Compound & Case & Method & Smallest adsorbate–substrate Cl–Cl separation [angstrom] \\
\hline
Si(100)-(2×1), with one Cl on each dimer atom & MoCl5 adsorbed, 1.18 nm² cell & r²SCAN+rVV10 & 3.60 \\